Simulation summary

According to SevenNet-l3i5 (machine-learned potential), YTaGa in No. 129 has a bulk modulus of 90 GPa.
According to SevenNet-0 (machine-learned potential), ordered Al0.5Ga1.5Te3 in No. 1 has a volume of 33.0 Å³ per atom.